Computed values

[TASK] interstitial oxygen near the interface between amorphous Al2O3 and bixbyite In2O3(001), 7.5 Å into the bixbyite In2O3 from interface 1, bonded to 1 In + 2 O at charge +2, bonded to 4 In at charge -2 (remark: one site in one model; shallow levels aren't counted; the defect moves or rebonds away from this site; its depth differs with its charge): most stable charge state for EF at the bixbyite In2O3 VBM = 1 e, stable charge state with the Fermi level at the conduction band minimum of bixbyite In2O3 = -2 e
[LAK with a full core hole on r2SCAN geometries] amorphous In-Ga-Zn oxide (In:Ga:Zn = 2:3:1), O atom (neighbours Ga at 1.91 Å (which has 5 O), Zn at 1.95 Å (4 O), Zn at 1.98 Å (4 O), In at 2.20 Å (6 O)), defect-free, quenched sample 3, 1 eV broadening, energy scale calibrated to ZnO's measured peak (remark: such values missed their lab check; a learned potential made the glass): X-ray absorption onset E_onset at the O K edge (0.25 Mb criterion) = 532.72 eV, spectral centroid Ec of the oxygen K-edge absorption in the range 528 to 548 eV = 538.55 eV, energy of the absorption maximum in the single-peaked O K-edge spectrum = 535.4 eV
[r²SCAN] amorphous In-Ga-Zn-O (In:Ga:Zn = 1:4:1), Zn atom (neighbours O at 1.88, 1.93, 2.07 and 2.08 Å; nearest metal Ga at 2.85 Å; 2.22 Å from the defect) at an O vacancy (charge +2; the missing O was bonded to 1 In, 2 Ga and 1 Zn; nearest metals Ga at 1.9 Å, Zn at 2.2 Å, In at 2.3 Å, Ga at 2.4 Å and Ga at 3.5 Å) (remark: not checked against measurements; a learned potential made the glass; includes a lasting rearrangement of the glass; without the cell's charged background, about 0.2 eV higher per unit of positive charge; with the core hole its sign may differ): Zn 1s binding energy shift without final-state effects, relative to the Zn average in the defect-free film = 0.21 eV, initial-state zinc 1s core-electron binding energy minus that of the same atom without the defect = 0.55 eV
[r2SCAN+rVV10] Si(100)-(2×1), with one H on each dimer atom, band of the Ru-C stretch of CH bonded to two C and Ru (mixed with the skeletal bend at CH bonded to two C and Ru; one mode per cell) at the reacting site after the step Si-H* + Ru(EtCp)(dmpd) → Si-Ru(EtCp)* + Hdmpd (dmpd = 2,4-dimethylpentadienyl), 1.2 nm² cell (remark: not checked against measurements; the product may have lower forms): infrared intensity I⊥ (per cell, field perpendicular to the surface plane) = 0.0 km/mol